{"formula": "O2Ti", "sg": "I4/mmm", "xc": "r2SCAN", "remark": "no self-trapped carrier was found", "electron self-trapping energy [eV]": 0.00}
{"formula": "F5V", "sg": "R3c", "xc": "r2SCAN+rVV10", "electron self-trapping energy [eV]": 1.14, "depth of the self-trapped electron's level [eV]": 2.39, "self-trapping energy of an electron on a metal or metalloid [eV]": 1.14}